First-principles data

Sn₃O₂F₂ (space group Cmc2₁), light: sun, lifetime: 1, gap: HSE06, bands: semilocal by a photovoltaic cell's simulation (drift-diffusion, with HSE06's gap and AMSET on r2SCAN's bands) -> open-circuit photovoltage under sunlight 0.65 V